First-principles data

r2SCAN+rVV10 gives substitutional Si on the Al site at the 180° domain wall lying in the (10-10) plane of wurtzite AlN (zigzag inversion domain boundary IDB*, -2% biaxial strain in the basal plane, charge state +1, one defect per 92 Å² of wall area) a minimum Si bond length at the lowest-energy domain-wall site of 1.74 Å, a Bader partial charge of the silicon atom at its most favorable site at the domain wall of 3.18 e, a minimum Si bond length in the lower-energy domain of 1.75 Å and a Bader atomic charge of Si in the domain where it is most stable of 3.17 e.